First-principles data

r2SCAN on HSE06 geometries predicts that the $\mathrm{Ni_{i}}$–$\mathrm{Al_{Si}}$ center in diamond cubic silicon (charge 0, spin 1/2, about Cs symmetry, nucleus: Si with 4 Si at 2.36 Å, 5.88 Å from the atom with the most spin, mean of 2 alike) has a N↑ − N↓ in the atom's Voronoi cell of 0.019 electrons.